Simulation summary

one added water molecule (whole or as two hydroxyls) in amorphous In-Ga oxide (In:Ga = 1:5) (at a site beside a void where it rests at charge 0 as two hydroxyls, with O bonded to Ga at 1.96 Å, Ga at 2.25 Å, In at 2.31 Å, and O bonded to Ga at 1.91 Å, Ga at 1.96 Å, Fermi level at the conduction band minimum, against water vapour) was studied in HSE (remark: a learned potential made the glass; not checked against measurements, and a related check on crystals missed; without dispersion; one site in one model), where its formation energy (charge 0) equals -0.30 eV.